Calculated properties

When V2O5 (Pmmn) is measured, the electron affinity is 6.46 eV. When α-V₂O₅ (100) (7.1 Å film) is calculated with HSE, the electron affinity is 5.12 eV.

We ran HSE on Zn₃MgSSe₃ (112̄0) [P3m1] (4.0 Å film) and found that its electron affinity is 2.94 eV.

When the (110) surface of Lu2ZrO5 [Cmcm] (7.6 Å film) is calculated with r²SCAN, the electron affinity is 1.68 eV.

When the (11-20) surface of Hf2CN4 [P-3m1] (5.3 Å film) is calculated with optB88-vdW, the electron affinity is 3.53 eV.

When an ultrathin sheet of Au₂BrI [P4₂cm] (2 layers) is calculated with rVV10 (remark: doubtful), the electron affinity is 3.40 eV.

When a neutral Se-on-S antisite (next to 2 Hf and 1 Ti) in a sheet of Hf2TiS4Se2 (27-atom cell) is calculated with TPSS, the electron affinity is 5.44 eV.

We ran r²SCAN on Al₂FeLiO₆ (010) [C2/m] (12.6 Å film) (remark: not the ground state) and found that its electron affinity is 5.43 eV.

We ran r²SCAN on Zn₃Mg₂Te₅ (100) [I4̄m2] (4.4 Å film) and found that its electron affinity is 3.02 eV.